compound & system & theory & remark & E_ads of the unreacted molecule (negative = bound) [eV] & overall reaction energy, from separated reactants to separated products [eV] & reaction energy from separated reactants to adsorbed products, before desorption [eV] & energy required to desorb the gaseous product [eV] \\
\hline
Si(110) surface with Cl termination & reaction SiH3(g) + Cl* → SiH3Cl(g) (abstraction by a radical) at a surface Si atom, cell cross-section 1.25 nm² parallel to the surface & HSE06-D3(BJ)//r2SCAN+rVV10 with a CCSD(T) cluster correction & not checked against measurements; includes the strain of a crowded layer & -0.17 & -1.06 & -1.37 & 0.32 \\